PBEsol+D3 predicts that Ag1 Cl5 Na4 (R-3m) has a formation energy per atom of -1.86 eV atom⁻¹. optB86b-vdW predicts that Cu1 Mo2 Ni1 (Pmm2) has a formation energy per atom of 0.11 eV atom⁻¹. revTPSS predicts that Na1 Se2 Tl1 (R-3m) (remark: doubtful: it includes the strain energy of another functional's geometry) has a formation energy per atom of -0.56 eV atom⁻¹. DFT-PBEsol predicts that Ag1 Au4 Sr1 (F-43m) has a formation energy per atom of -0.39 eV atom⁻¹. WC gives C1 Nb2 Zn1 (P63/mmc) (remark: doubtful: it includes the strain energy of another functional's geometry) a formation energy per atom of -0.42 eV atom⁻¹. DFT (LDA) predicts that Rh2 Zr1 (P63/mmc) has a formation energy per atom of -0.74 eV atom⁻¹. DFT-PBEsol predicts that In2 La1 Ni1 Si1 (Imm2) has a formation energy per atom of -0.39 eV atom⁻¹. WC gives Ba3 Hf2 S8 Sr1 (C2) (remark: doubtful: it includes the strain energy of another functional's geometry) a formation energy per atom of -1.86 eV atom⁻¹. vdW-DF-cx gives Ag2 Ga1 Ge1 Sr1 (I4mm) a formation energy per atom of -0.39 eV atom⁻¹. DFT-HSE06 predicts that manganese gallate (MnGa2O4) (P-3m1) (remark: not the ground state; doubtful: it includes the strain energy of another functional's geometry) has a formation energy per atom of -1.83 eV atom⁻¹. PET-OMAD-S (machine-learned potential) predicts that C2 Hf1 N2 Ti3 (I4/mmm) has a formation energy per atom of -1.46 eV atom⁻¹. r2SCAN+rVV10 gives As1 P1 S4 Sc6 (C2/m) a formation energy per atom of -2.07 eV atom⁻¹. DFT-PBEsol gives Ca1 H1 O2 V1 (P4/mmm) (remark: not the ground state; doubtful) a formation energy per atom of -2.05 eV atom⁻¹. PET-MAD-S 1.6 (machine-learned potential) predicts that F6 Hf1 Hg1 (Fm-3m) has a formation energy per atom of -3.12 eV atom⁻¹. DFT-HSE06 gives Cu2 Mg1 Se4 Si1 (I-42m) a formation energy per atom of -0.69 eV atom⁻¹. SCAN predicts that Cr1 Cu3 (Pm-3m) (remark: not the ground state; doubtful: it includes the strain energy of another functional's geometry) has a formation energy per atom of 0.11 eV atom⁻¹.